compound; space group; system; theory; cell volume per atom [A^3/atom]
MgZnO2; C2/m; -; PBE; 9.9
InBP2; R3m; biaxial ε∥ = -1.5%, (10-10) plane; PET-OMat-S (machine-learned potential); 18.0